When the reaction AlH3(N(CH3)3)* → AlH2(N(CH3)3)* + H* on Al-terminated θ-CuAl2(001) precovered with 1.1 hfac per nm² (1.83 nm² cell, hfac: hexafluoroacetylacetonate) is calculated with r2SCAN+rVV10//rev-vdW-DF2 (remark: the same calculation in rev-vdW-DF2 missed its lab check on clean surfaces' barriers), the forward activation barrier from the adsorbed reactant is 0.30 eV and the energy of the activated complex relative to the reactant in the gas phase is -1.89 eV. When the reaction Ru(dmbd)(CO)3* → Ru(dmbd)(CO)2* + CO* on Ru(10-15) precovered with 1.2 dmbd per nm² (1.69 nm² cell, dmbd: 2,3-dimethylbutadiene) is calculated with RPBE//rev-vdW-DF2 (remark: an adsorbed state may be short-lived; only an estimate, as no saddle converged; the top lies below the separated reactants or products), the forward activation barrier from the adsorbed reactant is -0.27 eV. When N2H4* dissociation into NH2NH* + H* on the Ir(111) surface at an acac coverage of 1.9 nm⁻² (1.61 nm² cell, acac: acetylacetonate) is calculated with rev-vdW-DF2 (remark: this method missed its lab check on clean surfaces' barriers), the forward activation barrier from the adsorbed reactant is 0.67 eV and the reverse reaction barrier with respect to separately adsorbed products is 0.75 eV. We ran r2SCAN+rVV10//rev-vdW-DF2 on the reaction HfH(cyclo[CCHCHCHCH])* → HfH* + cyclo[CCHCHCHCH]* on Hf/N-terminated HfN(100) (remark: the same calculation in rev-vdW-DF2 missed its lab check; DFT didn't follow the whole path) and found that its forward activation barrier from the adsorbed reactant is 2.27 eV. We ran rev-vdW-DF2 on the reaction TiCpCl3* → Ti(cyclo[CCHCHCHCH])Cl3* + H* on Si-terminated C54-TiSi2(111) precovered with 3.7 N(CH3)2 per nm² (1.36 nm² cell) (remark: this method missed its lab check on clean surfaces' barriers; the layer rearranges into a higher form than its reference, and a lower one may exist) and found that its forward activation barrier from the adsorbed reactant is 2.04 eV, its energy of the activated complex relative to the reactant in the gas phase is 1.40 eV and its transition-state destabilisation relative to the clean surface, both energies referenced to the gas (positive = less stable) is 1.04 eV. When the reaction CHNH* → HCN* + H* on Al/Cu-terminated η2-CuAl(001) (axes b < c < a) is calculated with RPBE//rev-vdW-DF2, the forward activation barrier from the adsorbed reactant is 1.78 eV. When the reaction Mo((CH3)3CN)2(N(CH3)2)2* → Mo((CH3)3CN)(N(CH3)2)2* + (CH3)3CN* on Mo(110) precovered with 24.0 B per nm² (1.75 nm² cell) is calculated with rev-vdW-DF2 (remark: this method missed its lab check on clean surfaces' barriers; the saddle has no imaginary mode on a rigid slab; the surface itself rearranges; the search may have missed a lower arrangement of the layer; DFT didn't follow the whole path), the forward activation barrier from the adsorbed reactant is 1.28 eV. When the reaction OH* → H* + O* on Ru/Si-terminated CsCl-type RuSi(110) precovered with 13.4 O per nm² (0.97 nm² cell) is calculated with rev-vdW-DF2 (remark: this method missed its lab check on clean surfaces' barriers; the surface itself rearranges; the layer rearranges into a lower form than its reference; the layer has a lower arrangement that the search missed; the barrier may be too high, as the path starts above the reactants' lowest state; counts from the reactant's rearranged layer; the top may be too high, as its layer is in a higher form than the reactant's; may include a further rebuilding of the surface), the forward activation barrier from the adsorbed reactant is 1.88 eV. When the reaction Si2Cl6* → SiCl2SiCl3* + Cl* on Si-terminated tetragonal MoSi2(112) precovered with 3.0 (Cp) per nm² (1.65 nm² cell) is calculated with RPBE//rev-vdW-DF2 (remark: the layer rearranges into a higher form than its reference, and a lower one may exist; the search may have missed a lower arrangement of the layer; the reactant is unbound in this method, so this means little), the forward activation barrier from the adsorbed reactant is 1.58 eV. When the elementary step AlH* → Al* + H* on the Al-terminated (100) surface of NiAl is calculated with optB88-vdW//rev-vdW-DF2 (remark: the same calculation in rev-vdW-DF2 missed its lab check), the forward activation barrier from the adsorbed reactant is 0.46 eV. When the reaction CH3CH2I* → CH3CHI* + H* on W(110) is calculated with rev-vdW-DF2 (remark: this method missed its lab check; the path may rise further; only an estimate, as no saddle converged; a reactant or product has no intact minimum; further bonds break past the saddle), the forward activation barrier from the adsorbed reactant is 0.11 eV and the energy of the activated complex relative to the reactant in the gas phase is -1.24 eV. We ran optB88-vdW//rev-vdW-DF2 on cleavage of CO2* into CO* + O* on a D0₂₃ ZrAl3(110) slab terminated by Al (remark: the same calculation in rev-vdW-DF2 missed its lab check) and found that its forward activation barrier from the adsorbed reactant is 0.14 eV and its energy of the activated complex relative to the reactant in the gas phase is -0.93 eV. When the splitting of surface-bound CH3OH into surface-bound CH3O and H on the rhodium (111) surface already carrying 1.9 cyclopentadienyl ligands per square nanometer (1.57 nm² cell) is calculated with RPBE//rev-vdW-DF2, the forward activation barrier from the adsorbed reactant is 0.94 eV and the reverse reaction barrier with respect to separately adsorbed products is 0.69 eV. We ran optB88-vdW//rev-vdW-DF2 on the reaction Al(iPr-amd)Cl* → AlCl* + iPr-amd* on Al-terminated Ni2Al3(10-11) (iPr-amd: N,N'-diisopropylacetamidinate) (remark: the same calculation in rev-vdW-DF2 missed its lab check) and found that its forward activation barrier from the adsorbed reactant is 1.19 eV. We ran RPBE//rev-vdW-DF2 on the reaction Al(EtCp)(CH3)2* → Al(CH3)2* + (EtCp)* on Al/Ru-terminated RuAl(110) (remark: an adsorbate's ring lies on the surface, and has nearly left its metal; further bonds break past the saddle; the top lies below the separated reactants or products) and found that its forward activation barrier from the adsorbed reactant is -0.02 eV. We ran RPBE//rev-vdW-DF2 on the reaction CH3NH2* → CH3* + NH2* on Si-terminated Mo5Si3(110) (remark: only an estimate, as no saddle converged) and found that its forward activation barrier from the adsorbed reactant is 1.42 eV and its energy of the activated complex relative to the reactant in the gas phase is 1.01 eV. We ran rev-vdW-DF2 on CH3CH* dissociation to CH3C* and H* on NiSi(010) with mixed Ni/Si termination (indexed with b < a < c) (remark: this method missed its lab check) and found that its forward activation barrier from the adsorbed reactant is 0.82 eV. When the reaction ScCp2Cl* → Sc(cyclo[CCHCHCHCH])CpCl* + H* on Sc/Si-terminated ScSi(010) (axes c < a < b) is calculated with r2SCAN+rVV10//rev-vdW-DF2 (remark: the same calculation in rev-vdW-DF2 missed its lab check), the forward activation barrier from the adsorbed reactant is 0.66 eV and the energy of the activated complex relative to the reactant in the gas phase is -1.89 eV. When the reaction Si2Cl6* → SiCl2SiCl3* + Cl* on Co/Si-terminated CoSi(100) precovered with 2.6 acac per nm² (1.56 nm² cell, acac: acetylacetonate) is calculated with rev-vdW-DF2 (remark: this method missed its lab check on clean surfaces' barriers; getting through the layer probably has a higher barrier), the forward activation barrier from the adsorbed reactant is 0.81 eV and the energy of the activated complex relative to the reactant in the gas phase is 0.28 eV. When SiH3N(CH3)2(ads) → SiH2N(CH3)2(ads) + H(ads) on Si-terminated IrSi(011), axes b < a < c, at an F precoverage of 5.1 nm⁻² (1.57 nm² cell) is calculated with rev-vdW-DF2 (remark: this method missed its lab check on clean surfaces' barriers; it may split as it lands; only an estimate, as no saddle converged), the forward activation barrier from the adsorbed reactant is 0.17 eV. When the reaction OH* → H* + O* on Si/Ti-terminated Ti5Si3(0001) is calculated with optB88-vdW//rev-vdW-DF2 (remark: the same calculation in rev-vdW-DF2 missed its lab check; the program warned about an electronic state), the forward activation barrier from the adsorbed reactant is 0.55 eV. When the dissociation of SiH2I2* into SiHI2* and H* on the Si-terminated Mo3Si(110) surface precovered with 8.9 Si atoms/nm² (1.35 nm² cell) is calculated with r2SCAN+rVV10//rev-vdW-DF2 (remark: the same calculation in rev-vdW-DF2 missed its lab check on clean surfaces' barriers; DFT didn't follow the whole path), the forward activation barrier from the adsorbed reactant is 0.19 eV and the energy of the activated complex relative to the reactant in the gas phase is -0.45 eV. When the reaction CO* → C* + O* on Si-terminated HfSi(210) (axes b < c < a) is calculated with optB88-vdW//rev-vdW-DF2 (remark: the same calculation in rev-vdW-DF2 missed its lab check; the surface itself rearranges), the forward activation barrier from the adsorbed reactant is 1.40 eV and the energy of the activated complex relative to the reactant in the gas phase is 0.01 eV. We ran RPBE//rev-vdW-DF2 on the reaction SiH2CH3* → CH3* + SiH2* on Si-terminated ZrSi2(021) (axes c < a < b) (remark: the barrier may be too low, as DFT didn't follow the whole path; a much lower path may exist) and found that its forward activation barrier from the adsorbed reactant is 1.88 eV.